Relaxed structures from a DFT study of N on As's site at the As core of the 30° Shockley partial in GaAs (F-43m)

They can include metastable forms and reference structures, such as a clean host or a free molecule. Learned potentials proposed many of the starting structures, and made any amorphous part.

The defect in the dipole's cell (As287Ga288N, charge -2), relaxed in r2SCAN:
576
Lattice="21.4436 -19.6645 0.9696 20.3312 19.6645 -0.8532 0 0 16.0337" pbc="T T T"
As 12.499 9.403 -0.36
Ga 28.727 10.265 -0.288
As 17.182 6.12 -0.185
As 24.151 6.128 -0.151
Ga 19.503 6.935 -0.152
Ga 26.457 6.953 -0.205
As 19.49 9.391 -0.163
As 26.433 9.406 -0.208
Ga 14.83 10.212 -0.233
Ga 21.808 10.213 -0.157
As 14.859 12.674 -0.205
Ga 24.136 13.499 -0.15
Ga 17.224 3.663 -0.122
Ga 24.211 3.674 -0.098
As 21.821 12.667 -0.121
Ga 17.192 13.487 -0.131
As 24.177 15.947 -0.072
Ga 22.008 0.397 0.044
As 17.259 15.943 -0.045
Ga 19.595 16.774 -0.018
As 12.755 -0.441 0.083
Ga 26.858 -2.859 0.237
Ga 12.917 -2.875 0.284
As 29.296 -6.942 0.403
Ga 10.694 -6.128 0.435
As 10.643 -3.701 0.416
As 31.644 -3.586 0.396
Ga 31.624 -6.071 0.496
As 8.397 -6.966 0.599
Ga 6.147 -2.846 0.733
As 6.348 -0.4 0.842
Ga 34.002 -2.807 0.862
Ga 4.062 0.396 0.913
As 41.234 -0.427 1.099
Ga 38.946 0.409 1.162
As 4.262 2.855 1.205
As 34.164 -0.364 1.281
Ga 6.646 3.593 1.268
As 6.663 6.083 1.367
Ga 34.49 3.753 1.505
As 34.526 6.196 1.533
Ga 8.991 6.912 1.557
Ga 11.33 10.246 1.618
As 11.413 2.787 1.698
As 32.19 2.998 1.674
As 13.685 6.121 1.725
Ga 29.908 7.014 1.67
As 29.889 9.453 1.69
Ga 13.711 3.656 1.804
Ga 27.676 3.686 1.849
As 27.621 6.143 1.789
Ga 16.008 6.938 1.806
As 16.002 9.398 1.785
As 22.961 9.389 1.844
Ga 18.326 10.212 1.839
Ga 25.271 10.213 1.806
As 25.269 12.66 1.84
As 9.436 -0.555 1.857
As 18.412 2.85 1.905
As 25.378 2.858 1.909
Ga 20.726 3.664 1.917
As 20.672 6.118 1.861
Ga 22.985 6.937 1.853
As 18.347 12.67 1.875
Ga 20.67 13.491 1.893
As 23.21 -0.422 2.045
As 30.041 -0.407 1.954
Ga 18.515 0.398 2.046
Ga 25.511 0.403 2.008
As 20.726 15.946 1.978
Ga 23.05 16.783 1.954
As 16.206 -0.416 2.071
Ga 11.615 0.337 2.115
As 18.74 -16.79 2.21
Ga 21.058 -15.966 2.177
As 21.037 -3.687 2.186
Ga 16.373 -2.864 2.206
Ga 23.348 -2.874 2.19
As 21.115 -13.509 2.253
Ga 16.501 -12.665 2.311
Ga 23.44 -12.696 2.264
As 16.501 -10.216 2.331
As 23.456 -10.236 2.291
Ga 18.811 -9.405 2.29
Ga 25.783 -9.428 2.336
As 18.786 -6.953 2.27
As 25.771 -6.967 2.308
Ga 14.139 -6.135 2.342
Ga 21.098 -6.141 2.256
As 14.084 -3.69 2.287
As 28.051 -3.681 2.285
Ga 30.372 -2.821 2.321
Ga 11.862 -9.384 2.445
As 11.831 -6.934 2.45
Ga 28.094 -6.139 2.379
Ga 32.17 0.657 2.376
As 30.453 -10.269 2.486
As 32.795 -6.938 2.536
Ga 9.535 -2.861 2.465
Ga 7.239 -6.171 2.625
As 7.26 -3.743 2.69
Ga 35.137 -6.152 2.757
As 35.194 -3.692 2.844
Ga 37.552 -2.891 2.938
As 2.897 -0.418 2.936
Ga 7.542 0.375 2.949
Ga 0.602 0.41 3.017
As 37.794 -0.436 3.147
Ga 35.511 0.369 3.245
As 7.787 2.822 3.325
As 35.619 2.86 3.459
Ga 10.156 3.575 3.614
As 10.165 6.067 3.602
Ga 33.375 7.011 3.552
Ga 31.083 3.854 3.688
As 31.049 6.269 3.677
Ga 12.488 6.925 3.7
As 12.496 9.404 3.652
Ga 28.736 10.234 3.72
As 14.919 2.842 3.845
As 28.839 2.865 3.841
As 17.186 6.12 3.826
Ga 26.461 6.952 3.8
As 19.489 9.391 3.845
As 26.432 9.401 3.799
Ga 14.827 10.218 3.777
As 14.85 12.683 3.807
As 21.907 2.85 3.931
Ga 17.236 3.663 3.894
Ga 24.21 3.669 3.907
As 24.155 6.123 3.854
Ga 19.505 6.935 3.859
Ga 21.806 10.21 3.852
As 21.817 12.665 3.888
Ga 17.184 13.489 3.882
Ga 24.132 13.489 3.86
As 24.174 15.943 3.939
As 19.737 -0.42 4.044
Ga 22.036 0.397 4.033
Ga 28.909 0.383 3.978
As 17.241 15.946 3.975
Ga 19.574 16.776 3.994
As 26.623 -0.422 4.055
Ga 15.046 0.392 4.088
As 22.205 -16.79 4.172
Ga 17.585 -15.965 4.23
Ga 24.543 -15.971 4.178
As 17.564 -3.688 4.203
As 24.529 -3.697 4.218
Ga 19.864 -2.871 4.178
As 12.743 -0.438 4.193
As 17.643 -13.505 4.297
As 24.599 -13.512 4.269
Ga 19.957 -12.688 4.264
Ga 26.939 -12.718 4.325
As 19.968 -10.23 4.291
Ga 15.345 -9.404 4.345
Ga 22.286 -9.417 4.29
As 15.319 -6.959 4.327
As 22.266 -6.961 4.27
Ga 24.588 -6.152 4.295
Ga 17.622 -6.139 4.272
Ga 12.927 -2.882 4.301
Ga 26.846 -2.868 4.252
As 13.038 -10.215 4.417
As 26.96 -10.246 4.35
As 29.3 -6.938 4.41
As 31.66 -3.583 4.4
Ga 29.29 -9.415 4.461
Ga 10.678 -6.131 4.486
Ga 31.631 -6.069 4.501
As 10.632 -3.676 4.5
As 8.389 -6.991 4.607
Ga 6.163 -2.907 4.731
Ga 34.043 -2.844 4.855
As 6.33 -0.444 4.91
Ga 32.255 0.654 4.861
Ga 4.048 0.411 4.968
As 41.178 -0.423 5.116
Ga 38.887 0.412 5.196
As 4.247 2.872 5.218
As 34.38 -0.428 5.276
Ga 6.598 3.685 5.29
As 6.646 6.143 5.388
Ga 34.511 3.762 5.482
As 34.532 6.204 5.537
As 32.228 2.98 5.638
Ga 8.991 6.924 5.564
Ga 11.329 10.254 5.627
As 11.379 2.776 5.718
As 13.673 6.105 5.735
Ga 29.902 7.009 5.71
As 29.891 9.442 5.714
Ga 13.712 3.636 5.814
Ga 27.665 3.685 5.828
As 27.614 6.139 5.799
Ga 16.002 6.929 5.814
As 15.996 9.391 5.792
Ga 18.322 10.205 5.847
Ga 25.27 10.201 5.816
As 30.24 -0.349 5.948
As 18.433 2.852 5.915
As 25.369 2.854 5.918
Ga 20.74 3.667 5.927
As 20.679 6.12 5.869
Ga 22.99 6.935 5.859
As 22.96 9.386 5.852
As 25.261 12.647 5.852
As 18.343 12.662 5.881
Ga 20.664 13.484 5.9
Ga 18.59 0.401 6.041
Ga 25.47 0.4 6.044
As 20.714 15.94 5.98
Ga 23.032 16.776 5.959
As 16.308 -0.427 6.058
As 23.179 -0.427 6.068
As 18.725 -16.788 6.22
Ga 21.046 -15.963 6.186
As 21.035 -3.69 6.198
Ga 16.409 -2.878 6.206
Ga 23.345 -2.878 6.202
As 21.11 -13.506 6.261
Ga 16.507 -12.665 6.316
Ga 23.435 -12.688 6.272
As 16.503 -10.217 6.341
As 23.455 -10.229 6.299
Ga 18.813 -9.406 6.3
Ga 25.785 -9.422 6.344
As 18.785 -6.954 6.281
As 25.778 -6.958 6.315
Ga 14.162 -6.163 6.341
Ga 21.097 -6.143 6.267
As 14.122 -3.716 6.276
As 28.074 -3.661 6.289
Ga 30.4 -2.784 6.319
Ga 11.62 0.364 6.251
Ga 11.88 -9.442 6.44
As 11.869 -7.01 6.431
Ga 28.105 -6.125 6.386
As 30.453 -10.261 6.495
As 32.792 -6.933 6.548
Ga 7.235 -6.21 6.636
Ga 9.531 -3.013 6.612
As 7.229 -3.776 6.721
Ga 35.133 -6.147 6.778
As 35.178 -3.686 6.88
As 2.844 -0.422 6.94
Ga 37.532 -2.876 6.959
Ga 0.569 0.415 7.009
Ga 7.334 0.42 6.986
As 9.51 -0.622 7.248
As 37.718 -0.415 7.2
Ga 35.421 0.448 7.333
As 7.757 2.843 7.311
As 35.603 2.908 7.479
Ga 10.151 3.584 7.644
As 10.154 6.072 7.61
Ga 33.373 6.998 7.568
Ga 31.083 3.733 7.677
As 31.069 6.184 7.68
Ga 12.485 6.924 7.71
As 12.494 9.402 7.659
Ga 28.726 10.228 7.731
As 28.81 2.886 7.84
As 17.191 6.127 7.833
Ga 26.455 6.939 7.813
As 26.428 9.388 7.809
Ga 14.827 10.211 7.785
As 14.856 12.674 7.813
Ga 28.993 0.441 7.913
As 14.941 2.844 7.851
As 21.908 2.848 7.945
Ga 17.25 3.673 7.898
Ga 24.212 3.669 7.92
As 24.149 6.121 7.866
Ga 19.51 6.938 7.867
As 19.488 9.392 7.855
Ga 21.805 10.207 7.862
As 21.808 12.66 7.898
Ga 17.189 13.486 7.888
Ga 24.121 13.479 7.871
As 24.142 15.93 7.947
As 26.691 -0.411 8.032
As 17.251 15.942 7.974
Ga 19.583 16.775 8.004
As 12.961 -0.465 8.143
As 19.723 -0.42 8.083
Ga 15.205 0.401 8.063
Ga 22.02 0.395 8.063
As 22.192 -16.787 8.181
Ga 17.587 -15.959 8.248
Ga 24.525 -15.961 8.193
As 17.566 -3.691 8.222
As 24.538 -3.691 8.226
Ga 19.865 -2.872 8.192
As 17.642 -13.501 8.31
As 24.591 -13.504 8.279
Ga 19.958 -12.687 8.277
As 19.971 -10.23 8.301
Ga 22.29 -9.416 8.302
As 15.317 -6.966 8.346
As 22.272 -6.959 8.279
Ga 17.621 -6.143 8.287
Ga 24.594 -6.15 8.304
Ga 12.989 -2.925 8.293
Ga 26.856 -2.86 8.254
Ga 26.926 -12.698 8.353
As 13.03 -10.221 8.447
As 26.954 -10.233 8.368
Ga 15.341 -9.413 8.358
As 29.295 -6.938 8.421
As 31.644 -3.584 8.413
Ga 29.288 -9.414 8.473
Ga 10.736 -6.302 8.479
Ga 31.624 -6.068 8.514
As 10.758 -3.898 8.482
As 8.397 -7.008 8.614
Ga 6.112 -2.907 8.747
Ga 34.003 -2.805 8.879
As 6.145 -0.438 8.916
Ga 3.91 0.429 8.998
As 41.221 -0.426 9.134
Ga 38.936 0.41 9.187
As 4.225 2.876 9.229
As 34.167 -0.362 9.296
Ga 6.592 3.666 9.312
As 6.641 6.129 9.401
Ga 34.491 3.752 9.525
As 34.527 6.195 9.556
Ga 8.986 6.916 9.582
Ga 11.328 10.247 9.638
As 11.419 2.791 9.711
As 32.19 2.999 9.693
As 13.684 6.12 9.74
Ga 29.908 7.006 9.692
As 29.892 9.443 9.716
As 9.581 -0.633 9.778
Ga 13.728 3.658 9.815
As 27.621 6.139 9.81
Ga 16.009 6.937 9.823
As 16 9.397 9.803
Ga 25.273 10.208 9.823
As 18.424 2.851 9.928
As 25.378 2.856 9.929
Ga 20.735 3.667 9.937
Ga 27.675 3.683 9.868
As 20.676 6.12 9.88
Ga 22.988 6.937 9.871
As 22.963 9.389 9.862
Ga 18.325 10.211 9.857
As 18.344 12.668 9.894
As 25.271 12.655 9.855
Ga 20.666 13.488 9.915
As 30.04 -0.406 9.971
Ga 25.512 0.402 10.028
As 20.716 15.943 9.997
Ga 23.037 16.777 9.982
As 16.266 -0.421 10.128
As 23.212 -0.423 10.069
Ga 11.77 0.367 10.09
Ga 18.56 0.401 10.085
As 18.734 -16.789 10.231
Ga 21.051 -15.963 10.204
As 21.04 -3.689 10.209
Ga 16.409 -2.873 10.224
Ga 23.351 -2.876 10.21
As 21.112 -13.506 10.275
Ga 16.502 -12.668 10.331
Ga 23.436 -12.693 10.291
As 23.453 -10.234 10.313
Ga 18.813 -9.408 10.309
As 18.789 -6.956 10.292
As 25.769 -6.966 10.33
Ga 21.101 -6.142 10.276
As 14.127 -3.713 10.306
As 28.05 -3.68 10.302
Ga 30.371 -2.821 10.338
As 16.503 -10.219 10.354
Ga 25.781 -9.428 10.365
Ga 14.159 -6.16 10.36
Ga 28.093 -6.138 10.398
Ga 9.579 -3.016 10.425
Ga 32.17 0.657 10.393
As 30.45 -10.266 10.505
Ga 11.878 -9.428 10.483
As 11.863 -6.991 10.51
As 32.793 -6.938 10.555
Ga 7.245 -6.191 10.635
As 7.263 -3.758 10.693
Ga 35.135 -6.153 10.777
Ga 7.497 0.361 10.822
As 35.191 -3.693 10.863
Ga 37.549 -2.892 10.959
As 2.856 -0.427 11.018
Ga 0.572 0.412 11.067
As 37.789 -0.437 11.172
Ga 35.508 0.368 11.266
As 7.803 2.793 11.29
As 35.618 2.859 11.48
As 10.161 6.053 11.613
Ga 33.378 7.006 11.582
Ga 10.168 3.557 11.656
Ga 31.083 3.854 11.708
As 31.05 6.269 11.699
Ga 12.484 6.914 11.721
As 12.494 9.395 11.668
Ga 28.739 10.249 11.741
As 17.183 6.118 11.843
Ga 26.463 6.959 11.82
As 26.436 9.41 11.818
Ga 14.823 10.212 11.796
As 14.848 12.678 11.825
As 14.912 2.839 11.861
As 28.84 2.865 11.86
Ga 17.233 3.661 11.911
Ga 24.212 3.673 11.927
As 24.158 6.128 11.873
Ga 19.504 6.935 11.877
As 19.491 9.391 11.863
Ga 21.809 10.213 11.871
As 21.826 12.667 11.905
Ga 17.182 13.485 11.902
Ga 24.143 13.496 11.879
As 24.195 15.946 11.945
Ga 28.91 0.383 11.997
As 21.91 2.852 11.952
As 17.24 15.942 11.995
Ga 19.573 16.772 12.018
As 19.746 -0.419 12.088
As 26.624 -0.422 12.075
Ga 15.022 0.391 12.101
Ga 22.043 0.399 12.062
As 22.2 -16.789 12.2
Ga 24.54 -15.971 12.224
As 17.568 -3.689 12.236
As 24.529 -3.696 12.24
Ga 19.867 -2.871 12.203
As 12.709 -0.437 12.213
Ga 17.583 -15.964 12.253
As 17.642 -13.505 12.319
As 24.596 -13.512 12.298
Ga 19.955 -12.687 12.287
As 19.968 -10.23 12.312
Ga 22.286 -9.417 12.313
As 22.266 -6.961 12.291
Ga 24.587 -6.151 12.317
Ga 17.625 -6.139 12.296
Ga 12.933 -2.879 12.279
Ga 26.846 -2.867 12.272
Ga 26.939 -12.724 12.382
As 26.959 -10.251 12.384
Ga 15.347 -9.402 12.37
As 15.322 -6.957 12.359
As 29.299 -6.939 12.428
As 31.658 -3.585 12.418
As 13.044 -10.223 12.462
Ga 29.288 -9.417 12.484
Ga 10.679 -6.106 12.501
Ga 31.629 -6.07 12.52
As 10.641 -3.645 12.513
As 8.395 -6.971 12.627
Ga 6.182 -2.879 12.742
Ga 34.041 -2.845 12.873
As 6.482 -0.446 12.917
Ga 32.254 0.652 12.878
Ga 4.162 0.386 12.984
As 41.164 -0.428 13.156
Ga 38.877 0.412 13.225
As 4.282 2.851 13.237
As 34.377 -0.43 13.295
Ga 6.663 3.581 13.342
As 6.671 6.073 13.415
Ga 34.511 3.759 13.504
As 34.534 6.2 13.563
Ga 8.996 6.91 13.584
Ga 11.329 10.248 13.644
As 11.325 2.676 13.731
As 32.228 2.978 13.656
As 13.653 6.065 13.749
Ga 29.902 7.022 13.729
As 29.89 9.458 13.735
Ga 13.658 3.576 13.828
Ga 27.667 3.69 13.846
As 27.617 6.147 13.817
Ga 15.983 6.907 13.829
As 15.99 9.375 13.808
Ga 25.288 10.239 13.833
As 18.424 2.854 13.933
As 25.371 2.858 13.937
Ga 20.736 3.67 13.944
As 20.681 6.126 13.886
Ga 22.995 6.948 13.876
As 22.975 9.404 13.869
Ga 18.318 10.197 13.863
As 18.345 12.657 13.898
As 25.302 12.694 13.867
Ga 20.669 13.484 13.917
As 30.24 -0.35 13.966
As 20.732 15.939 13.995
Ga 23.058 16.775 13.973
As 16.256 -0.42 14.088
As 23.184 -0.424 14.093
Ga 18.552 0.402 14.064
Ga 25.474 0.403 14.064
As 18.725 -16.789 14.242
Ga 21.047 -15.964 14.213
As 21.034 -3.689 14.222
Ga 16.378 -2.871 14.223
Ga 23.344 -2.876 14.222
Ga 11.231 0.173 14.182
As 21.11 -13.506 14.283
Ga 16.506 -12.662 14.338
Ga 23.435 -12.69 14.3
As 23.456 -10.231 14.32
Ga 18.812 -9.404 14.321
As 18.785 -6.952 14.305
As 25.779 -6.959 14.336
Ga 21.096 -6.142 14.288
As 14.087 -3.686 14.302
As 28.074 -3.662 14.307
Ga 30.4 -2.785 14.337
N 9.55 -0.676 14.349
As 16.503 -10.214 14.365
Ga 25.786 -9.422 14.37
Ga 14.148 -6.131 14.359
Ga 28.105 -6.126 14.404
As 30.453 -10.271 14.511
Ga 11.87 -9.403 14.466
As 11.851 -6.962 14.464
Ga 9.542 -2.57 14.519
As 32.791 -6.937 14.564
Ga 7.278 -6.107 14.655
As 7.308 -3.658 14.731
Ga 35.131 -6.15 14.795
As 35.178 -3.689 14.897
As 2.895 -0.428 14.935
Ga 37.531 -2.879 14.978
Ga 7.953 0.164 14.964
Ga 0.611 0.412 15.017
As 37.71 -0.419 15.222
As 7.877 2.695 15.336
Ga 35.416 0.446 15.353
As 35.603 2.904 15.498
As 10.174 6.077 15.624
Ga 33.37 7.01 15.584
Ga 10.173 3.596 15.657
Ga 31.084 3.736 15.693
As 31.069 6.189 15.695
Ga 12.494 6.926 15.724
Ga 28.996 0.443 15.93
As 14.909 2.836 15.866
As 28.811 2.889 15.857
As 26.695 -0.41 16.05
As 21.906 2.851 15.961
As 19.706 -0.418 16.095
Ga 15.037 0.384 16.054
As 22.214 -16.79 16.195
Ga 24.555 -15.978 16.211
As 17.545 -3.683 16.24
As 24.539 -3.689 16.243
Ga 19.849 -2.869 16.209
Ga 17.586 -15.96 16.266
As 17.642 -13.502 16.328
As 24.603 -13.517 16.293
Ga 19.956 -12.686 16.295
As 19.972 -10.229 16.319
Ga 22.289 -9.415 16.32
As 22.272 -6.958 16.297
Ga 17.61 -6.134 16.304
Ga 24.593 -6.146 16.321
Ga 26.946 -12.726 16.366
As 26.961 -10.253 16.381
Ga 15.335 -9.397 16.375
As 15.303 -6.948 16.363
As 13.024 -10.205 16.461
Ga 29.289 -9.421 16.488
